compound & symmetry & system & functional & remark & IP [eV] & lab value \\
\hline
LaBO$_{3}$ & - & (010) slab, thickness of about 8 Å, with substitution of the outermost O by S & DFT (PBEsol) & - & 5.37 & - \\
Sb$_{3}$GaSe$_{4}$Te$_{2}$ & - & 2D form & PBEsol+D3(BJ) & doubtful & 4.77 & - \\
CaMgS2 & R-3m & (11-20) surface, 5.7 Å film & DFT (PBEsol) & - & 4.30 & - \\
WMoTe4 & Pmma & sheet, 2 layers & DFT (PBEsol) & - & 4.80 & - \\
ZrSSe & P3m1 & 2D form, 2-layer & DFT (LDA) & doubtful & 5.94 & - \\
MgHgZn$_{2}$O$_{4}$(11$\bar{2}$0) surface & P3m1 & film thickness 6.7 Å & WC & - & 5.36 & - \\
Sb$_{4}$S$_{3}$Te$_{3}$(010) surface & C2/m & film thickness 6.1 Å & revPBE & - & 4.30 & - \\
Al$_{2}$NP(11$\bar{2}$0) surface & R3m & film thickness 3.5 Å & hybrid DFT (HSE06) & - & 6.46 & - \\
β-InGaO$_{3}$(100) surface & - & film thickness 19.1 Å & DFT (r2SCAN) & - & 6.90 & - \\
PbZnSSe & P3m1 & (11-20) surface, 5.9 Å film & hybrid DFT (HSE06) & doubtful: the cells may differ in a second way, such as a distortion that only some of them made, so their differences needn't come from the stated change & 5.66 & - \\
InAlSb$_{2}$(11$\bar{2}$0) surface & P3m1 & film thickness 4.5 Å & r2SCAN+D4 & - & 5.39 & - \\
ZrTiO$_{4}$(100) surface & I$\bar{4}$m2 & film thickness 9.7 Å & hybrid DFT (HSE06) & - & 7.38 & - \\
Bi$_{2}$SbGaTe$_{6}$ & Cm & 2D form, 2-layer & rev-vdW-DF2 & doubtful & 5.08 & - \\
InGaPAs(11$\bar{2}$0) surface & P3m1 & film thickness 6.1 Å & DFT (PBEsol) & - & 5.31 & - \\
BiScSTe$_{2}$ & R3m & 2D form, 1-layer & hybrid DFT (HSE06) & doubtful & 6.15 & - \\
CdHg2Zn2Te5 & Imm2 & (010) surface, 4.5 Å film & DFT (r2SCAN) & - & 5.27 & - \\
W$_{2}$Te$_{3}$S & - & 2D form & DFT (PBEsol) & doubtful & 4.08 & - \\
chalcopyrite LiGaSe$_{2}$(110) surface & - & film thickness 4.2 Å & DFT (PBEsol) & - & 6.14 & - \\
AgGaSeTe(11$\bar{2}$0) surface & P3m1 & film thickness 7.7 Å & PBE+D3(BJ) & - & 5.35 & - \\
zinc-blende AlN(110) surface & - & film thickness 7.8 Å & RPBE & - & 5.42 & AlN (P63mc): ionisation energy = 9.5 eV (air-exposed epitaxial film, unchanged after sputter and anneal, synchrotron ARUPS) \\
MgI$_{2}$ & - & point defect Te$_{I}$ in a sheet, 1 out of 24 & hybrid DFT (HSE06) & - & 6.56 & - \\
In3GaSe4 & Cm & sheet, 2 layers & DFT (LDA) & doubtful & 5.52 & - \\
Ga2SeS & P3m1 & sheet, 2 layers & DFT (LDA) & doubtful & 6.21 & - \\
Mg$_{5}$S$_{4}$Te(100) surface & I$\bar{4}$m2 & film thickness 8.3 Å & r2SCAN+rVV10 & - & 5.34 & - \\
In$_{2}$AlN$_{3}$(010) surface & Imm2 & film thickness 5.1 Å & DFT (PBEsol) & - & 4.75 & - \\
AlPO$_{4}$(001) surface & P2$_{1}$ & film thickness 9.0 Å & WC & - & 7.84 & - \\
WMoS$_{4}$ & Cm & 2D form, 2-layer & HSE06@PBE & doubtful & 5.55 & - \\
HfZrS$_{6}$ & Pm & 2D form, 2-layer & PW91 & doubtful & 6.02 & - \\
SiSn(0001) surface & P$\bar{6}$m2 & H-passivated thin film, t = 7.0 Å & SCAN & - & 4.69 & - \\
Ga$_{2}$S$_{2}$Se(010) surface & Cc & film thickness 6.6 Å & HSE06@PBE & - & 6.52 & - \\
alpha-quartz SiO$_{2}$(0001) surface & P3$_{1}$21 & film thickness 10.9 Å & HSE06@PBE & - & 9.72 & SiO2 (amorphous): ionisation energy = 9.4 eV \\
PbSb$_{2}$Te$_{4}$ & R$\bar{3}$m & 2D form, 1-layer & DFT (LDA) & - & 5.33 & - \\